pyrochlore Mn2In2O7 by r2SCAN meta-GGA -> net moment 0.5 μB/atom
intermetallic Ta2Nb3Mo2 (R-3m) by r2SCAN meta-GGA -> net moment 0.0 μB/atom
CaSiN2 (Pbca) by HSE06 hybrid DFT -> net moment 0.0 μB/atom
intermetallic NbSn (P213) by r2SCAN meta-GGA -> net moment 0.0 μB/atom